Computed values

Crystal; Space group; Theory; Formation energy [eV per atom]; lab value
Ru2ZnGa4Ge; P4_2/m; HSE06 hybrid DFT; -0.42; -
Si2OS3; R-3; r2SCAN+rVV10; -1.28; -
MnGaAl2Sb3Se; R3m; HSE06 hybrid DFT; -0.43; -
tungsten ditelluride (WTe2); R3m; HSE06+D3; -0.12; WTe2 (Pmn21): formation enthalpy -38 kJ/mol (single crystal, 298.15 K, fluorine combustion calorimetry)